## ordered W₀.₅Mo₀.₅Te₀.₇₅Se₁.₂₅, isolated sheet
PBEsol results
mean nearest-neighbor separation: 2.578 Å
thickness excluding van der Waals radii: 3.742 Å
lattice constant a: 6.557 Å
lattice parameter b: 12.26 Å
mean interatomic distance between tellurium and its 3 nearest neighbouring atoms: 2.792 Å
mean interatomic distance between selenium and its 3 nearest neighbouring atoms: 2.532 Å

## RuPt₄, (001) surface slab, approximately 14 Å thick, {110} in cubic notation, with gold replacing the outermost platinum
PBEsol results
mean nearest-neighbor separation: 2.694 Å
thickness excluding van der Waals radii: 12.43 Å
minimum distance d_min from a substitution site to any atom in the rest of the slab: 2.771 Å

## PdNiGaAs (Pmn2₁, #31), (100) facet, 5.2 Å slab
r2SCAN results
mean nearest-neighbor separation: 2.361 Å
film thickness (nucleus to nucleus): 3.478 Å
shortest interatomic distance: 2.288 Å

## SnSiO4 (P-421m), (100) surface, 6.8 Å film
PBE results
mean nearest-neighbor separation: 1.756 Å
film thickness (nucleus to nucleus): 6.549 Å
shortest interatomic distance: 1.652 Å

## Ba₂AlSb, (010) surface slab, thickness ≈ 10 Å, indices referred to the ordered cell, P substituted for the outermost Sb
PBE results
mean nearest-neighbor separation: 3.039 Å
thickness excluding van der Waals radii: 8.088 Å
minimum distance d_min from a substitution site to any atom in the rest of the slab: 2.627 Å

## CsRbPtCl₆ (F4̄3m, #216), (110) facet, 3.7 Å slab
PBE results
mean nearest-neighbor separation: 2.589 Å
film thickness (nucleus to nucleus): 3.325 Å
shortest interatomic distance: 2.353 Å

## ordered CdS₀.₅Se₀.₅ (P4/mmm, #123), (110) facet, 5.5 Å slab
PBEsol results
mean nearest-neighbor separation: 2.656 Å
film thickness (nucleus to nucleus): 3.257 Å
shortest interatomic distance: 2.574 Å

## PtGe₂ (Pnnm, #58), (100) facet, 11.6 Å slab
PBEsol results
mean nearest-neighbor separation: 2.456 Å
film thickness (nucleus to nucleus): 10.60 Å
shortest interatomic distance: 2.444 Å